Task: estimate the r²SCAN result for LaPdSi [I4_1md] (under uniaxial strain of +2.25% in the [110] direction).
Answer: frequency of the lowest Γ-point optical mode (negative values denote imaginary frequencies) 70.81 cm^-1

Q: What does r²SCAN give for Y3Sc2InN6 [C2/m] (remark: without LO-TO splitting)?
A: The ω_max(Γ) is 599 cm^-1.

Task: estimate the r²SCAN result for NaAg4Cl5 [I4/mmm].
Answer: length of lattice vector a 3.929 angstrom, c lattice constant 27.77 angstrom, D_calc 4.895 g/cm^3 and mean nearest-neighbour (NN) spacing 2.769 angstrom

Task: estimate the HLE17 result for SrIn2PbCl6 [R3].
Answer: hole effective mass (harmonic mean over directions) 3.914 m₀